Calculated properties

Calculations on Ru(cyclo[CH2CHCHCHCHCH]) on O-precovered Ru(10-15) (13.3 O atoms/nm²) (supercell area of 1.35 nm²) with optB88-vdW//rev-vdW-DF2 (remark: the same calculation in rev-vdW-DF2 missed its lab check on clean surfaces; the search may have missed a lower arrangement of the layer) yield a formation energy relative to Ru(s), CH4(g) and H2(g) of 5.68 eV.
With r2SCAN meta-GGA, we obtain for Ge on Si's site near the interface of SiO2 on Si0.75Ge0.25(001) strained to Si (1.2 Å into the amorphous SiO2 from interface 1, at a site bonded to 4 O, Fermi level at the VBM of Si0.75Ge0.25, against Ge and Si) (remark: one site in one model; not checked against measurements) a ΔEf, charge state 0 of 3.77 eV.
Calculations on interstitial O near the interface of amorphous HfO2 on amorphous SiO2 (3.4 Å into the amorphous HfO2 from interface 2, bonded to 2 O at charge +2, bonded to 4 Hf at charge -2, Fermi level at the VBM of amorphous HfO2, against O2 molecules) with HSE06 hybrid DFT (remark: one site in one model; not checked against measurements) yield a ΔEf, charge state 0 of 0.91 eV and a ΔEf, charge state -1 of 3.58 eV.
Calculations on CH3C(O)CHCCCH/Rh(100) with RPBE//rev-vdW-DF2 (remark: the same calculation in rev-vdW-DF2 missed its lab check) yield a formation energy w.r.t. CH4(g) + H2O(g) + H2(g) of 8.00 eV.
With DD-PBE0, we obtain for oxygen interstitial (O_i) in a-In-Ga-Zn-O with In:Ga:Zn = 3:1:1 (at a site where it rests at charge 0 as a peroxide ion, with O bonded to Zn at 1.97 Å, Ga at 2.04 Å, and O bonded to In at 2.09 Å, In at 2.19 Å, Fermi level at the conduction band minimum, against ½O2) (remark: a learned potential made the glass; not checked against measurements, and a related check on crystals missed; one site in one model; includes a lasting rearrangement of the glass) a ΔEf (charge -2) of -1.01 eV.
Calculations on Hf(HCl)(NH2)CpCl adsorbed on Hf/N-terminated HfN(100) with optB88-vdW//rev-vdW-DF2 (remark: the same calculation in rev-vdW-DF2 missed its lab check; some starts fell apart, so it may be short-lived) yield a formation energy referenced to solid Hf and gas-phase CH4, HCl, NH3 and H2 of -0.01 eV.
With HISS, we obtain for As on Al's site near the interface of Al2O3 on cation-terminated In0.5Ga0.5As(001) (1.5 Å into the amorphous Al2O3 from interface 1, the upper cation-terminated (001) face of In0.5Ga0.5As against Al2O3, at a site bonded to 4 O, Fermi level at the VBM of In0.5Ga0.5As, against grey As and fcc Al) (remark: one site in one model; not converged with the cell's size; a hybrid's energy for a metal is a doubtful reference; not checked against measurements) a ΔEf, charge state -1 of 6.09 eV.
With HISS, we obtain for F on O's site in amorphous In-Ga-Zn oxide (In:Ga:Zn = 2:1:2) (at an O site originally bonded to Ga at 1.78 Å, Ga at 1.91 Å, In at 2.15 Å, Fermi level at the conduction band minimum, against ½F2 and ½O2) (remark: a learned potential made the glass; not checked against measurements; one site in one model) a ΔEf (charge +1) of -1.02 eV.
Calculations on SiH3SiH2 on the Si/Ti-terminated (0001) surface of Ti5Si3 with RPBE//rev-vdW-DF2 (remark: the same calculation in rev-vdW-DF2 missed its lab check; the program warned about an electronic state) yield an E_f (vs. SiH4(g), H2(g)) of -1.52 eV.
With r2SCAN meta-GGA, we obtain for H interstitial close to the Si(111)/SiO2 interface (d = 3.4 Å from interface 1 into the a-SiO2, q = +1: bonded to 1 O, q = -1: bonded to 1 Si, Fermi level at the valence-band maximum of Si, relative to H2 molecules) (remark: one site in one model; not checked against measurements) a ΔEf, charge state +1 of 0.79 eV.
With r2SCAN meta-GGA, we obtain for an H interstitial near the Al2SiO5/GaN(0001) interface (0.3 Å into the GaN from interface 2, the N face, (000-1), of GaN against Al2SiO5, bonded to 1 N at charge +1, bonded to 1 Si at charge -1, Fermi level at the VBM of GaN, against H2 molecules) (remark: one site in one model; the H stays a proton, with its electrons on the stack's own atoms; not checked against measurements) a ΔEf, charge state 0 of 1.73 eV.
Calculations on CH3CH2CH2CH2 adsorbed on Si-terminated HfSi(210) (axes b < c < a) with RPBE//rev-vdW-DF2 (remark: the same calculation in rev-vdW-DF2 missed its lab check) yield an E_f (vs. CH4(g), H2(g)) of 3.57 eV.
With rev-vdW-DF2, we obtain for OH adsorbed on Si-terminated tetragonal WSi2(112) precovered with 12.9 O per nm² (1.24 nm² cell) (remark: this method missed its lab check on clean surfaces; the surface itself rearranges; the layer rearranges into a higher form than its reference, and a lower one may exist; may include a further rebuilding of the surface) an E_f (vs. H2O(g), H2(g)) of -1.64 eV and a change in adsorption energy relative to the clean surface (positive = weaker binding) of -0.25 eV.
Calculations on an O vacancy near the interface of amorphous Al2O3 on monolayer WSe2 (4.1 Å into the amorphous Al2O3 from interface 1, at a site bonded to 4 Al, Fermi level at the VBM of monolayer WSe2, against O2 molecules) with HISS (remark: one site in one model; not checked against measurements) yield a ΔEf, charge state +1 of 5.15 eV and a ΔEf, charge state 0 of 7.07 eV.
With optB88-vdW//rev-vdW-DF2, we obtain for CH2CHCH on the Al/Cu-terminated η2-CuAl(001) surface, with a the longest and b the shortest cell axis (remark: the same calculation in rev-vdW-DF2 missed its lab check) an E_f (vs. CH4(g), H2(g)) of 2.49 eV.
With HISS, we obtain for the C-for-Si substitution in the near-interface region of SiO2 on polar-oriented 4H-SiC (2.1 Å into the amorphous SiO2 from interface 1, the Si face, (0001), of 4H-SiC against SiO2, at a site bonded to 4 O, Fermi level at the VBM of 4H-SiC, against graphite and Si) (remark: one site in one model; not checked against measurements) a ΔEf, charge state +1 of 8.09 eV.
With r²SCAN+rVV10//rev-vdW-DF2, we obtain for SiCl2N(C(CH3)(NCH3))(CH3) on Co/Si-terminated CoSi2(110) (remark: the same calculation in rev-vdW-DF2 missed its lab check) a formation energy referenced to gas-phase CH4, NH3, SiH4, HCl and H2 of 0.43 eV.
With r²SCAN+rVV10//rev-vdW-DF2, we obtain for TaCp2 adsorbed on N-terminated ε-TaN(10-11) (remark: the same calculation in rev-vdW-DF2 missed its lab check) a formation energy relative to Ta(s), CH4(g) and H2(g) of 8.81 eV.
With r²SCAN+rVV10//rev-vdW-DF2, we obtain for SiFI adsorbed on Si-terminated Mo5Si3(110) (remark: the same calculation in rev-vdW-DF2 missed its lab check) a formation energy w.r.t. HF(g) + SiH4(g) + HI(g) + H2(g) of -3.14 eV.
With HISS, we obtain for Zn_Hf near the a-HfO2/a-InGa3Zn2O8 interface (depth 5.6 Å in a-HfO2 from interface 2, CN(O) = 7, EF at the a-InGa3Zn2O8 VBM, chemical potentials from hcp Zn and hcp Hf) (remark: one site in one model; includes a wider rearrangement of the stack; a hybrid's energy for a metal is a doubtful reference; not checked against measurements) a ΔEf, charge state -2 of 13.23 eV.
With rev-vdW-DF2, we obtain for SiH3SiH2SiH2(ads) on Mo3Si(110) (Si-term., 3.0 CO/nm² preadsorbed) (supercell area of 1.35 nm²) (remark: this method missed its lab check on clean surfaces) an E_f (vs. SiH4(g), H2(g)) of -1.90 eV.
With r²SCAN+rVV10//rev-vdW-DF2, we obtain for SiHCl2/Si-covered δ-Ni2Si(100) (b < a < c, Ni-terminated, 13.4 Si/nm²) (supercell area of 1.05 nm²) (remark: the same calculation in rev-vdW-DF2 missed its lab check on clean surfaces; the surface itself rearranges) a formation energy w.r.t. HCl(g) + SiH4(g) + H2(g) of -2.99 eV and a change in adsorption energy relative to the clean surface (positive = weaker binding) of 0.77 eV.
With RPBE//rev-vdW-DF2, we obtain for SiHCl2 adsorbed on the NiSi (010) facet terminated by nickel and silicon (b axis shortest, c axis longest) (remark: the same calculation in rev-vdW-DF2 missed its lab check; some starts fell apart, so it may be short-lived) a formation energy w.r.t. HCl(g) + SiH4(g) + H2(g) of -1.53 eV.
With HSE06 hybrid DFT, we obtain for a single germanium vacancy near the boundary between SiO2 and (001) Si0.5Ge0.5 pseudomorphically strained to silicon (4.9 Å from interface 2 into the Si0.5Ge0.5, site bonded to 2 Ge plus 2 Si, EF at Si0.5Ge0.5 valence-band top, chemical potential from Ge) (remark: one site in one model; a nearby site is lower; a lower state of another sort isn't counted; the defect moves or rebonds away from this site; not checked against measurements) a ΔEf, charge state -2 of 3.93 eV.
With rev-vdW-DF2, we obtain for Cp adsorbed on Ir(211) precovered with 5.5 O per nm² (supercell area of 1.09 nm²) (remark: this method missed its lab check on clean surfaces) an E_f (vs. CH4(g), H2(g)) of 4.29 eV and a change in adsorption energy relative to the clean surface (positive = weaker binding) of 1.14 eV.
Calculations on the hydrogen interstitial (H_i) in the vicinity of the interface between HfO2/SiO2 and Si0.75Ge0.25(001) coherently strained to silicon (1.3 Å into the amorphous SiO2 from interface 1, the upper (001) face of Si0.75Ge0.25 against SiO2, bonded to 1 Si at charge +1, bonded to 1 Si at charge -1, Fermi level at the VBM of Si0.75Ge0.25, against H2 molecules) with HISS (remark: one site in one model; its rebonding leaves an atom further out short of a bond; not checked against measurements) yield a ΔEf, charge state 0 of 1.21 eV.
Calculations on H interstitial near the interface between Al2O3 and In-terminated InP(001) (0.3 Å into the InP from interface 2, the lower cation-terminated (001) face of InP against Al2O3, bonded to 1 O at charge +1, bonded to 1 O at charge -1, Fermi level at the VBM of InP, against H2 molecules) with HSE06 hybrid DFT (remark: one site in one model; the H stays a proton, with its electrons on the stack's own atoms; not converged with the cell's size; not checked against measurements) yield a ΔEf, charge state -1 of 1.80 eV.
With rev-vdW-DF2, we obtain for TiCpCl adsorbed on Si/Ti-terminated C54-TiSi2(131) (axes a < b < c) (remark: this method missed its lab check) an E_f (vs. Ti(s), CH4(g), HCl(g), H2(g)) of 0.63 eV.
Calculations on interstitial O in non-crystalline In-Zn oxide of metal ratio In:Zn = 1:1 (at a site where it rests at charge 0 as a peroxide ion, with O bonded to Zn at 1.99 Å, Zn at 2.16 Å, In at 2.21 Å, and O bonded to Zn at 2.12 Å, Zn at 2.19 Å, In at 2.30 Å, Fermi level at the conduction band minimum, against ½O2) with HISS (remark: a learned potential made the glass; not checked against measurements, and a related check on crystals missed; a single hole may be bound too weakly; one site in one model; includes a lasting rearrangement of the glass) yield a ΔEf (charge -1) of 0.07 eV.
Calculations on N_O near the a-Al2O3/a-InGaZn4O7 interface (6.4 Å into the amorphous InGaZn4O7 from interface 1, at a site bonded to 1 Ga + 1 In + 2 Zn, Fermi level at the VBM of amorphous InGaZn4O7, against N2 molecules and O2 molecules) with r2SCAN meta-GGA (remark: one site in one model; not checked against measurements) yield a ΔEf, charge state 0 of 4.54 eV and a ΔEf, charge state -1 of 4.80 eV.
With rev-vdW-DF2, we obtain for Al(CH3)F on Al/Rh-terminated RhAl(110) in the presence of preadsorbed Al(CH3) (6.9 × 10¹⁴ cm⁻²) (supercell area of 1.01 nm²) (remark: this method missed its lab check on clean surfaces; the layer rearranges into a higher form than its reference, and a lower one may exist; an adsorbed state may be short-lived) an E_f (vs. Al(s), CH4(g), HF(g), H2(g)) of -0.95 eV and a change in adsorption energy relative to the clean surface (positive = weaker binding) of 1.52 eV.
Calculations on interstitial O near the interface of amorphous HfO2 on amorphous InGaZnO4 (3.2 Å into the amorphous HfO2 from interface 2, bonded to 1 Hf + 1 O at charge +2, bonded to 1 Ga + 2 In + 1 Zn at charge -2, Fermi level at the VBM of amorphous InGaZnO4, against O2 molecules) with HISS (remark: one site in one model; the defect moves or rebonds away from this site; not converged with the cell's size; its depth differs with its charge; not checked against measurements) yield a ΔEf, charge state -2 of 5.41 eV.